Calculated properties

formula & space group & functional & remark & energy of mixing from InGaAl2N4 and InGaB2N4 in the Pm structure [meV/atom] \\
\hline
monoclinic InGaAlBN$_{4}$ & Pm & SevenNet-l3i5 (machine-learned potential) & doubtful: the cell and its end members may not have kept one structure & 10.64 \\